Calculated properties

CaAg₂S₂ (space group #164) was studied in PBEsol, where its c13 equals 49.33 GPa, its c33 equals 104.3 GPa, its c44 equals 32.89 GPa, its ν (Hill average) equals 0.313, its polycrystalline P-wave velocity equals 4.558 km s⁻¹ and its polycrystalline shear wave velocity equals 2.378 km s⁻¹. Within PBEsol, SrPtZn₂ (space group #166) is found to have a c13 of 24.31 GPa, a c33 of 82.24 GPa, a c44 of 15.61 GPa, a free-carrier plasma energy averaged over all directions of 5.340 eV, an intraband plasma energy for polarisation parallel to the basal plane of 6.223 eV and a free-carrier plasma energy in the c direction of 2.846 eV. ZrCo₂Sb₂ (space group #139) was studied in PBEsol, where its c13 equals 122.7 GPa, its c33 equals 197.2 GPa, its c44 equals 20.47 GPa, its maximum local spin moment equals 0.532 μ_B, its ν (Hill average) equals 0.402 and its polycrystalline P-wave velocity equals 4.496 km s⁻¹. Within HSE06, W₂MoNi (space group #123) is found to have a c13 of 282.7 GPa, a c33 of 300.8 GPa, a c44 of 154.5 GPa, a ν (Hill average) of 0.405, a polycrystalline P-wave velocity of 4.912 km s⁻¹ and a polycrystalline shear wave velocity of 1.964 km s⁻¹. Within PBEsol, Sc₂MgO₄ (space group #160) is found to have a c13 of 90.54 GPa, a c33 of 197.7 GPa, a c44 of 66.93 GPa, a ν (Hill average) of 0.323, a polycrystalline P-wave velocity of 8.110 km s⁻¹ and a polycrystalline shear wave velocity of 4.149 km s⁻¹. Within PBEsol, LuOH (space group #166) is found to have a c13 of 72.41 GPa, a c33 of 191.4 GPa, a c44 of 66.73 GPa, a ν (Hill average) of 0.285, a polycrystalline P-wave velocity of 4.764 km s⁻¹ and a polycrystalline shear wave velocity of 2.611 km s⁻¹. HgAl₄Sb₄S (space group #160) was studied in r2SCAN, where its c13 equals 30.17 GPa, its c33 equals 108.6 GPa, its c44 equals 25.60 GPa, its ν (Hill average) equals 0.274, its polycrystalline P-wave velocity equals 4.421 km s⁻¹ and its polycrystalline shear wave velocity equals 2.465 km s⁻¹. ScGaAl₂N₄ (space group #111) was studied in PBEsol, where its c13 equals 151.5 GPa, its c33 equals 243.5 GPa, its c44 equals 109.5 GPa, its ν (Hill average) equals 0.313, its polycrystalline P-wave velocity equals 8.393 km s⁻¹ and its polycrystalline shear wave velocity equals 4.377 km s⁻¹. Fe₂Co₃Sn (space group #164) was studied in HSE06, where its c13 equals 86.79 GPa, its c33 equals 298.5 GPa, its c44 equals 88.70 GPa, its maximum local spin moment equals 3.361 μ_B, its ν (Hill average) equals 0.252 and its polycrystalline P-wave velocity equals 5.772 km s⁻¹. TiPd₂Cu (space group #139) was studied in PBEsol, where its c13 equals 155.6 GPa, its c33 equals 269.9 GPa, its c44 equals 102.7 GPa, its free-carrier plasma energy averaged over all directions equals 4.227 eV, its intraband plasma energy for polarisation parallel to the basal plane equals 3.759 eV and its orientation-averaged ρλ product equals 13.08 10⁻¹⁶ Ω m². BaPdHgIn (space group #160) was studied in HSEsol, where its c13 equals 28.31 GPa, its c33 equals 53.56 GPa, its c44 equals 11.92 GPa, its ν (Hill average) equals 0.368, its polycrystalline P-wave velocity equals 2.841 km s⁻¹ and its polycrystalline shear wave velocity equals 1.297 km s⁻¹. Within PBEsol, PdPbF6 (space group R-3) is found to have a c13 of 9.12 GPa, a c33 of 32.74 GPa, a c44 of 21.54 GPa, a polycrystalline P-wave velocity of 2.016 km s⁻¹, a polycrystalline shear wave velocity of 1.358 km s⁻¹ and a Debye temperature from elastic constants of 174.3 K. MgY₂Au (space group #123) was studied in HSE06, where its c13 equals 39.91 GPa, its c33 equals 78.40 GPa, its c44 equals 38.45 GPa, its ν (Hill average) equals 0.262, its polycrystalline P-wave velocity equals 3.980 km s⁻¹ and its polycrystalline shear wave velocity equals 2.260 km s⁻¹. RbAgF2 (space group R-3m) was studied in vdW-DF2, where its c13 equals 28.19 GPa, its c33 equals 77.41 GPa, its c44 equals 3.11 GPa, its ν (Hill average) equals 0.421, its polycrystalline P-wave velocity equals 2.843 km s⁻¹ and its polycrystalline shear wave velocity equals 1.048 km s⁻¹. Ir₃Si (space group #123) was studied in PBEsol, where its c13 equals 300.0 GPa, its c33 equals 412.3 GPa, its c44 equals 152.6 GPa, its free-carrier plasma energy averaged over all directions equals 6.686 eV, its intraband plasma energy for polarisation parallel to the basal plane equals 6.918 eV and its free-carrier plasma energy in the c direction equals 6.197 eV. Within r2SCAN, BaAg₂Br₈ (space group #97) (remark: doubtful: it relaxed to a cell whose proportions differ from the given one's by over 8%) is found to have a c13 of 11.46 GPa, a c33 of 22.27 GPa, a c44 of 1.15 GPa and a ν (Hill average) of 0.398.